Calculated properties

* orthorhombic IrIn5 [Pmma, No. 51], neutral vacancy on the In sublattice (site 1 of 4), 24-atom cell: DFT (r2SCAN) D(E) averaged from about 0.4 eV below to about 0.4 eV above E_F 0.427 states/eV per atom
* BaSn2F5I [Pmma], Cl substituting for F (site 3 of 3), 1 in 20: DFT (PBEsol) lattice parameter a 9.250 angstrom, cell parameter along the b axis 4.293 angstrom, c lattice constant 9.207 angstrom, mean dopant–nearest-neighbour distance 2.573 angstrom, relative change in volume per atom 3.147 %
* Zr2PdH2 [I4/mmm], (100) surface, 7.9 Å film: DFT (PBEsol) surface formation energy 1.9 J/m²
* (110) orthorhombic Cd2ZnSe3 surface [Cmc21, No. 36], 4.1 Å film: hybrid DFT (HSE06) conduction band minimum below the vacuum level 3.3 eV